r²SCAN+rVV10 gives the ligand transfer F* + Ga(CH3)3 → CH3* + GaF(CH3)2, which hands CH3 to a top Hf atom (originally bonded to 5 F and 1 O) on non-crystalline HfO2 with 6.7 F atoms per square nanometre (surface area of 1.19 nm² per cell) (remark: one patch of a glass that a learned potential made; the surface is metastable, as it has a lower form) a ΔZPE of adsorption before reaction of 0.09 eV and a ZPE correction to the reaction energy (separated reactants → separated products) of 0.00 eV.
r²SCAN on r²SCAN+rVV10 geometries predicts that a Sb atom (in C2H6NSb; bonded to N, and to O of the surface) of the adsorbed product of the step O-Sb(NMe2)2* + H → O-Sb(NMe2)* + HNMe2 (earlier: Sb(NMe2)3 binds at O-H and loses NMe2 as HNMe2) on hydroxylated α-cristobalite SiO2(101) (single silanols, 4.9 OH/nm²) (surface coverage 0.61 nm⁻²) (remark: the product may have lower forms; less sure, as electrons probably drifted into a level that the hole pulls down) has a q_Bader(Sb) with the core hole (hole charge included) of 1.51 e, a spin magnetic moment localised on the antimony site with the core-level vacancy present of 0.30 μB and a Bader electrons gained by the adsorbate upon core-hole creation (overestimates the charge transfer) of 0.22.